compound	space group	system	theory	remark	surface energy [J/m2]
InGeO2(10-11)	R-3m	-	r2SCAN	perhaps lowered by a distortion	0.44
MnCoB3	Cmcm	(170) surface	r2SCAN	-	2.15
LiSr2Zn(001)	Amm2	-	r2SCAN	-	0.36
Ag2In3(11-20)	P-3m1	-	r2SCAN	-	0.52
Y2Se3(102)	Fddd	-	r2SCAN	-	0.60
Sr3Al2O6(02-21)	R32	-	r2SCAN	-	1.19
Li2Ga2GeS6(110)	Fdd2	-	r2SCAN	-	0.64
Cs2Te3	Cmc21	(110) surface	r2SCAN	-	0.15
Sr2(CN2)F2(110)	Cmce	-	r2SCAN+rVV10	-	0.83
Mg3CdS4(210)	P-43m	-	r2SCAN	-	0.85
YPt2Sn	P63/mmc	(11-20) surface	r2SCAN	-	1.34
Ta3W2	I4/mmm	(103) surface	PBEsol	-	3.28